DFT results

crystal; system; functional; highest filled level relative to the vacuum (on the atom's side) [eV]; lowest empty level relative to the vacuum (on the atom's side) [eV]
one Rh atom on a free-standing h-BN monolayer with a four-atom vacancy (one N atom plus its three nearest neighbors removed); landing site, 68 atoms in the sheet supercell; HSE06+rVV10 on r2SCAN+rVV10 geometries; -6.46; -4.76